Computed values

Formula	Space group	Functional	Absorptive part of the interband relative permittivity at 0.5 eV	Absorptive part of the interband relative permittivity at 0.75 eV	Absorptive part of the interband relative permittivity at 1 eV	Absorptive part of the interband relative permittivity at 1.25 eV	Absorptive part of the interband relative permittivity at 1.5 eV	Absorptive part of the interband relative permittivity at 2 eV
Li2Sn5	P4/mbm	r²SCAN	112	88	53	36	26	15